At the SevenNet-0 (machine-learned potential) level, AgBi3O4Br2 (110) (Amm2) (7.8 Å thin film) shows a surface energy of 0.4 J/m2.
According to PET-OMat-S (machine-learned potential), HfPdNiAl (11-20) (P6_3mc) (10.4 Å thin film) has a surface energy of 1.8 J/m2.
At the vdW-DF3-opt1 level, V3Ru2 (110) (P4/mmm) (6.3 Å thin film) (remark: doubtful: it includes the strain energy of another functional's geometry) shows a surface energy of 2.9 J/m2.
At the DFT (r2SCAN) level, BaCaO2 (010) (Pnma) (7.3 Å thin film) shows a surface energy of 0.9 J/m2.
According to HSE03, CaLa2Zn (001) (Immm) (12.3 Å thin film) (remark: doubtful: it includes the strain energy of another functional's geometry) has a surface energy of 1.0 J/m2.
According to DFT (PBEsol), TaW2Mo4 (110) (I4mm) (4.5 Å thin film) has a surface energy of 3.2 J/m2.
At the r2SCAN+SOC level, HfZrB4 (11-20) (P6/mmm) (9.4 Å thin film) (remark: doubtful: it includes the strain energy of another functional's geometry) shows a surface energy of 3.7 J/m2.
According to MS1, SrAuP (100) (Cmc2_1) (12.0 Å thin film) (remark: doubtful: it includes the strain energy of another functional's geometry) has a surface energy of 0.4 J/m2.